The etch step (*Si)(*SiH)2Si(OH) + H2O(g) + NH3(g) → (*SiH)2Si(OH)2 + *SiH + NH3(g) (H2O breaking the Si-Si back bond, with NH3 as the proton's relay) on Si(110) with a single hydrogen atom chemisorbed on each first-layer silicon atom (1.25 nm² surface cell) was studied in HSE06-D3(BJ)//r2SCAN+rVV10 with a ωB97M-V cluster correction (remark: not checked against measurements), where its co-adsorption energy of the two reactant molecules (negative if bound) equals -0.81 eV, its reaction energy from separated reactants to separated products equals -0.54 eV, its reaction energy from separated reactants to adsorbed products equals -0.71 eV and its desorption energy E_des of the volatile product equals 0.17 eV.